Computed values

At the r2SCAN level, an O atom (bonded to 2 In and 1 Zn; 3.23 Å from the defect) at an O vacancy holding one H (charge +1; as H on metal; the missing O was bonded to 1 In, 1 Ga and 1 Zn; nearest metals Zn at 1.9 Å, Ga at 2.0 Å, In at 2.2 Å, Ga at 2.6 Å and Ga at 2.9 Å) in amorphous InGaZnO4 (remark: not checked against measurements; a learned potential made the glass; without the cell's charged background, about 0.2 eV higher per unit of positive charge; with the core hole its sign may differ) shows an initial-state oxygen 1s core-electron binding energy minus its mean value in the film without defects of -0.20 eV and a defect-induced initial-state shift in the O 1s binding energy of the same atom of 0.08 eV.